r2SCAN+rVV10 run on Ti in place of Hf at the 180° domain wall on (010) in polar orthorhombic (Pca21) HfO2, with the tetragonal pattern reversed and the polar layers in register, which is locally Pbca, charge 0, defect at (0, 0, 0) of the non-polar parent's cell, one defect per 53 Å² of wall finished: smallest Ti bond length, most stable domain-wall configuration = 1.88 Å, Bader atomic charge of Ti in the minimum-energy configuration at the domain wall = 2.36 e, min. Ti bond length (preferred domain) = 1.87 Å, q_Bader(Ti) in the preferred domain = 2.36 e